Simulation summary

| formula | symmetry | functional | result |
|---|---|---|---|
| orthorhombic ZnBa2P2 | Ibam | HSE | theoretical Eg (direct) 1.42 eV |
| hexagonal GdN3H6 | P6_3/m | r2SCAN+rVV10 | theoretical Eg (direct) 3.34 eV |
| monoclinic Fe5P3O13H | P2_1 | r2SCAN+U | theoretical Eg (direct) 2.93 eV |
| Fe2SiO4F | C2/c | r2SCAN+U | theoretical Eg (direct) 0.48 eV |
| cubic AlZnIrZr | F-43m | r2SCANh | theoretical Eg (direct) 1.50 eV; density 9.86 g cm⁻³ |
| TlCuHfSe3 | Cmcm | HSE | theoretical Eg (direct) 1.29 eV |
| KAuCl3 | I4/mmm | HSEsol | theoretical Eg (direct) 1.26 eV; theoretical energy gap including spin-orbit interaction 1.19 eV; density 4.01 g cm⁻³; energy above the convex hull of competing phases 37 meV/atom |
| monoclinic FeCsTe2 | C2/m | r2SCAN+rVV10 | theoretical Eg (direct) 0.95 eV |
| K2AgInF6 | R-3 | HSE | theoretical Eg (direct) 3.97 eV |
| triclinic MgLiBO3 | P-1 | HSE | theoretical Eg (direct) 6.88 eV; density 2.61 g cm⁻³; energy above the convex hull of competing phases -13 meV/atom |
| monoclinic SnLuNa3O5 | C2/m | HSE | theoretical Eg (direct) 4.57 eV |
| monoclinic TaScSr2O6 | P2_1/c | HSE | theoretical Eg (direct) 5.17 eV; density 6.33 g cm⁻³; energy above the convex hull of competing phases -67 meV/atom |